DFT results

formula, case, functional, remark, shortest distance from the molecule's S to the surface's H [Å], net Bader charge of the adsorbed molecule [e]
(101)-oriented α-cristobalite SiO₂ capped with 4.9 NH₂ per nm² of surface, "butanethiol adsorbed, surface cell area 1.63 nm²", r2SCAN+rVV10, "the slab has a lower form; the surface is metastable, as it has a lower form", 2.66, 0.01
(0001) surface of β-Si₃N₄ with 6.0 OH and 6.0 NH groups per square nanometre, "butanethiol adsorbed, surface cell area 1.50 nm²", r2SCAN+rVV10, the slab has a lower form, 2.36, 0.05